1. the gas-phase dissociative ionization e⁻ + OsF2 → OsF⁺ + F + 2 e⁻: PBE0-D3(BJ)//ωB97X-D3(BJ) (remark: not checked against measurements) thermochemical threshold energy at 0 K 14.03 eV
2. the reaction MoCl* + H* → Mo* + HCl* on Mo(321): rev-vdW-DF2 (remark: this method puts whole depositions too far uphill) reaction energy (each species adsorbed separately) 2.70 eV
3. 4H-carborundum, C monovacancy complexed with substitutional P on the C site (V_C–P_C), 4H polytype, charge +2, spin 1/2, on the quasi-cubic site of C and the quasi-cubic site of C, about C1 symmetry, nucleus: C with 4 Si at 1.87 to 1.89 Å, 4.96 Å from the atom with the most spin, mean of 2 alike: HSE06 hybrid DFT principal ¹³C hyperfine value (smallest in size) 16.0 MHz, principal ¹³C hyperfine value (middle in size) 16.3 MHz, principal ¹³C hyperfine value (largest in size) 25.3 MHz, core-polarization part of the isotropic ¹³C hyperfine coupling -2.75 MHz
4. amorphous SiO2 with 4.1 OH per nm², reaction O-H* + (O)2HfCl2* → (O)3HfCl* + HCl (later ligand exchange; following O-H* + HfCl4 → O-HfCl3* + HCl and then O-H* + O-HfCl3* → (O)2HfCl2* + HCl; the grafted Hf is bonded to two O and one OH of the surface), 1.45 nm² cell: transition-state theory on r2SCAN+rVV10 (remark: this method missed its lab check on barriers; one patch of a glass that a learned potential made; the products lie above the transition state) log10 of the rate constant of crossing the barrier in s⁻¹ (100 °C) 1.5, log10 of the rate constant of crossing the barrier in s⁻¹ (200 °C) 4.0, log10 of the rate constant of crossing the barrier in s⁻¹ (300 °C) 5.7, log10 of the rate constant of crossing the barrier in s⁻¹ (400 °C) 6.8
5. amorphous 4:2:3 indium-gallium-zinc oxide, Ga atom (bonded to 4 O; 3.08 Å from the defect) at interstitial H (charge +1; as a hydroxyl; nearest metals Zn at 2.3 Å, Zn at 2.4 Å, In at 2.7 Å, In at 2.8 Å and Ga at 2.9 Å): HSE06 on r2SCAN geometries (remark: such values missed their lab check; a learned potential made the glass; the structure isn't a minimum in HSE06; includes a lasting rearrangement of the glass; the sign means little, as η is near 1) quadrupole coupling C_Q of ⁷¹Ga -20.7 MHz
6. the reaction HN(CH3)2* → N(CH3)2* + H* on Ru(0001): harmonic transition-state theory on r2SCAN+rVV10//rev-vdW-DF2 (remark: the same calculation in rev-vdW-DF2 missed its lab check on barriers) log10 of the forward rate constant in s⁻¹ (200 °C) 3.2, log10 of the forward rate constant in s⁻¹ (300 °C) 5.0, log10 of the forward rate constant in s⁻¹ (400 °C) 6.3, log10 of the backward rate constant in s⁻¹ (300 °C, per site at unit coverages) 1.4, log10 of the reaction probability per collision from the gas (300 °C) 0.0
7. reaction of adsorbed Si₂H₆ with adsorbed Cl to form adsorbed SiH₃SiH₂ and adsorbed HCl on the Si-terminated (111) facet of CoSi₂: harmonic transition-state theory on RPBE//rev-vdW-DF2 (remark: an adsorbed state has a lower form, perhaps behind a barrier; a lower minimum lies just before the saddle; DFT didn't follow the whole path) log10 of the forward rate constant in s⁻¹ (200 °C, per site at unit coverages) 2.6, log10 of the forward rate constant in s⁻¹ (300 °C, per site at unit coverages) 4.2, log10 of the forward rate constant in s⁻¹ (400 °C, per site at unit coverages) 5.3
8. gallium monophosphide (space group F-43m, cubic), hexagonal stacking inclusion, four layers thick, on (111), both faces together, repeated every 50 Å: HSE06 on r2SCAN geometries (remark: not checked against measurements) calculated band gap without the fault 2.258 eV
9. rs-GaN with 4.17 cation% Mg and 4.17 cation% Hf, stress-free, one quasi-random Ga44Mg2Hf2N48 cell: r2SCAN+rVV10 (remark: this method missed its lab check) energy relative to the wurtzite phase 758.6 meV per formula unit
10. Si(110) with adsorbed H covering the rest of the surface, gain peak (mostly the antisymmetric stretch of H bonded to two Si) in the infrared difference spectrum (after less before, reacting groups only, field normal to the surface, 20 cm-1 line width) of the step SiH3* → SiH* + H2(g) (at two bonded surface atoms (Ge-SiH3 and Ge-H)), 1.3 nm² cell: r2SCAN+rVV10 (remark: the product may have lower forms) harmonic wavenumber 1607 cm-1
11. gas-phase reaction As(OEt)3 + HF → AsF(OEt)2 + EtOH: transition-state theory on ωB97M(2)//PBE0-D3(BJ) (remark: not checked against measurements; the barrier from the reactants' complex may be much higher) log10 of the rate per molecule in s⁻¹ under 100 Pa of the co-reactant (200 °C) -3.8, log10 of the rate per molecule in s⁻¹ under 100 Pa of the co-reactant (300 °C) -2.7, log10 of the rate per molecule in s⁻¹ under 100 Pa of the co-reactant (400 °C) -2.0
12. Cl substituting for Si at the coincidence interface of tetragonal WSi₂(110) with N-terminated TiN(111), one solute atom per 0.71 nm², matched at 4:9 surface cells, rotated by 0.2°, TiN strained by 1.2% and 0.4%: RPBE (remark: the same calculation in r2SCAN missed its lab check; an idealized interface, with no sites tried inside the TiN) Rice-Wang change in the work of separation per solute atom (negative if embrittling) (solute on the WSi2 fracture surface) -3.76 eV
13. cleavage of the Si–O bond in the Ga silicate model cluster Si(OH)₃-OGa(OH)₂(H₂O) by aqueous OH⁻, 3 further explicit waters, etchant at 1 mol/L, associative path: ωB97M-V/SMD//B3LYP-D4 (remark: this method missed its lab check; the metal has fewer neighbors than in many solids, so may react far more easily than its film; the metal may hold too few waters; forms with a further bridge, which can be much lower, were left out) Gibbs energy barrier at 25 °C (largest rise from the reactants or any minimum reached first) 104.4 kJ/mol, log10 of the Eyring rate per bond in s⁻¹ (25 °C, 1 mol/L of etchant) -5.5
14. gas-phase ion-pair formation e⁻ + BH3(PMe3) → BH2(PMe3)⁺ + H⁻ + e⁻: CCSD(T)//ωB97X-D3(BJ) (remark: not checked against measurements) thermochemical threshold energy at 0 K 9.01 eV
15. gaseous Ti(vinyl)Cl3: PBE0-D3(BJ) dipole moment 2.09 D, HOMO energy -8.62 eV, calculated HOMO-LUMO gap 5.34 eV, zero-point energy 119.1 kJ/mol, standard entropy at 298 K 402 J/(mol K), harmonic wavenumber of the strongest infrared band 510 cm-1
16. reduced-density amorphous InGaZnO₄ (ρ = 5.53 g cm⁻³), Ga atom (bonded to 4 O; 3.07 Å from the defect) at an O vacancy holding two H (charge +2; as one H on metal and a hydroxyl; the missing O was bonded to 4 In; nearest metals In at 2.3 Å, In at 2.3 Å, In at 2.3 Å, In at 2.6 Å and Ga at 3.6 Å): r2SCAN meta-GGA (remark: not checked against measurements; a learned potential made the glass; without the cell's charged background, about 0.2 eV higher per unit of positive charge; with the core hole its sign may differ) initial-state Ga 1s binding-energy shift (relative to its element's mean in the defect-free film) 0.03 eV, initial-state Ga 1s binding-energy shift (relative to the same atom without the defect) 0.33 eV
17. CHCHCHC adsorbed on Si-terminated ZrSi2(021) (axes c < a < b): rev-vdW-DF2 net Bader charge on the adsorbate -2.67 e, work function change on adsorption (one adsorbate per 0.92 nm²) -0.58 eV, highest harmonic wavenumber of the adsorbate 3092 cm-1
18. the reaction SiFCH3* → CH3* + SiF* on Si-terminated C54-TiSi2(111): optB88-vdW//rev-vdW-DF2 (remark: not checked against measurements) reaction energy (each species adsorbed separately) 0.61 eV
19. gas-phase reaction ZnH(OH) → Zn + H2O: ωB97M(2)//PBE0-D3(BJ) (remark: not checked against measurements; the program warned about an electronic state) activation enthalpy at 298 K (one step) 284.6 kJ/mol
20. isolated neutral Ga–Sn atom pair, lowest electronic state found, positive if the Sn end is positive: scalar-relativistic r2SCAN dipole moment (0.3 Å apart) -1.16 D, dipole moment (0.35 Å apart) -1.23 D, dipole moment (0.4 Å apart) -1.91 D, dipole moment (0.45 Å apart) -0.31 D, dipole moment (0.5 Å apart) -1.75 D, dipole moment (0.6 Å apart) -2.46 D
21. an isolated pair of neutral Cr and Tl atoms, lowest electronic state found, spin-unrestricted: scalar-relativistic r2SCAN net number of unpaired spins (0.3 Å apart) 1, net number of unpaired spins (0.35 Å apart) 1, net number of unpaired spins (0.4 Å apart) 1, net number of unpaired spins (0.45 Å apart) 1, net number of unpaired spins (0.5 Å apart) 1, net number of unpaired spins (0.6 Å apart) 1
22. clean copper (111) surface, tetraisopropoxohafnium adsorbed on a full inhibitor layer of butanethiol (bound by BuSH → C4H9S* + ½ H2; 6.1 per nm²), less one molecule per cell,, 1.48 nm² cell: rev-vdW-DF2//r2SCAN+rVV10 (remark: not checked against measurements) molecular adsorption energy (negative if bound) -0.76 eV
23. gas-phase reaction HfCl(OH)3 → HfCl(OH)2 + OH: a collision-limit estimate on ωB97M(2)//PBE0-D3(BJ) (remark: not checked against measurements) log10 of an upper bound on the high-pressure rate constant in s⁻¹ (200 °C) -42.3, log10 of an upper bound on the high-pressure rate constant in s⁻¹ (300 °C) -31.9, log10 of an upper bound on the high-pressure rate constant in s⁻¹ (400 °C) -24.7
24. reaction CH₃* + O* → CH₂* + OH* on the Rh(111) surface: rev-vdW-DF2 C-H distance in the transition state (breaking bond) 1.45 Å, H-O distance in the transition state (forming bond) 1.32 Å, magnitude of the transition state's imaginary frequency (rigid slab) 1626 cm-1, net Bader charge on the adsorbate in the transition state -0.84 e, zero-point correction to the forward barrier -0.14 eV
25. exchange equilibrium [MoO₂(O₂)₂]^2- + H₂O₂ <=> [MoO(O₂)₃]^2- + H₂O in aqueous medium, ligand, in any protonation state: peroxide: LC-ωPBE-D3(BJ)/SMD//B3LYP-D4 with no outer waters (remark: not checked against measurements, and ωB97M-V/SMD's mean absolute error on binding constants is 8.1 log units) log10 of the equilibrium constant at 25 °C 1.0
26. zinc-blende-type AlN alloyed with Mg and Hf at cation fractions of 12.5% and 12.5%, respectively, stress-free, one quasi-random Al36Mg6Hf6N48 cell: HSE06 on r2SCAN+rVV10 geometries (remark: not checked against measurements) energy relative to the wurtzite phase 57.5 meV per formula unit
27. trisilicon tetranitride (space group P6₃/m, hexagonal), β-Si3N4-type structure, in biaxial tension in (0001), equal strains in the plane, free along its normal: DFT (PBEsol) (remark: not checked against measurements) ideal biaxial strength (first peak of the true stress) 43.1 GPa, engineering biaxial strain at the peak stress 13.1 %
28. the reactant complex of the gas-phase reaction MoOCl4 + HOSiH2OSiH2OH → MoO(OSiH2OSiH2OH)Cl3 + HCl, singlet; second reactant: a molecular model of a pair of neighbouring silanols; surface modeled: silica: PW6B95-D3(BJ)//ωB97X-D3(BJ) (remark: not checked against measurements) enthalpy at 298 K relative to the separated reactants -68.1 kJ/mol
29. gas-phase C₆HF₅ fragmenting into C₆F₅ and atomic hydrogen, parent molecule: pentafluorobenzene: PBE0-D3(BJ)//ωB97X-D3(BJ) (remark: not checked against measurements) bond dissociation energy at 0 K 4.92 eV
30. WC (space group P-6m2), Mo migration by the vacancy mechanism, on W's site, paired with a vacancy of W, rich limits set by the pure elements or spontaneous vacancies, ignoring other compounds: r2SCAN meta-GGA (remark: this method missed its lab check; diffusion in real samples may be far faster) activation energy of diffusion with equilibrium vacancies (W-rich) 10.43 eV, activation energy of diffusion with equilibrium vacancies (C-rich) 9.97 eV
31. amorphous HfO2 with 6.7 OH per nm², reaction [C4H10O3P]H* + HfCp(NMe2)3 → [C4H10O3P]Hf(C5H5)(NMe2)2* + HNMe2 (HfCp(NMe2)3 = (cyclopentadienyl)tris(dimethylamido)hafnium) at a full inhibitor layer of butylphosphonic acid (bound by BuPO3H2 + OH* → PC4H10O3* + H2O; 3.3 per nm²), 1.19 nm² cell, gas at 10 Pa: transition-state theory on optB88-vdW//r2SCAN+rVV10 (remark: not checked against measurements; from a constrained structure, not a true saddle; one patch of a glass that a learned potential made; the top may be a constrained point on the way into the layer; with estimated vibrations) Arrhenius activation energy of the reaction from the adsorbed state (250 °C) 0.19 eV, log10 of the rate constant of the reaction from the adsorbed state in s⁻¹ (250 °C) 6.3, log10 of the reverse rate constant in s⁻¹ (250 °C) 12.7, log10 of the reaction probability per collision (250 °C) -2.9
32. gaseous Ru(CNMe)⁺, cation of: (methyl isocyanide)ruthenium: ωB97M-V//ωB97X-D3(BJ) ground-state spin multiplicity 4